Calculated properties

Task: estimate the DFT-r2SCAN result for Li6TiSi2O9 in Cmc2_1.
Answer: density 2.62 g/cm³, energy above competing phases 37 meV/atom and cohesive energy 5.47 eV/atom

Q: What does DFT-r2SCAN give for BaAgO2 in P4/mmm?
A: The volume is 16.7 Å³/atom.